Calculated properties

formula, symmetry, system, functional, lowest optical phonon at the zone centre (negative if imaginary) [cm⁻¹]
β-cuprous mercuric iodide, No. 121, -3% axial strain in the [001] direction, GFN1-xTB (tight binding), 55.38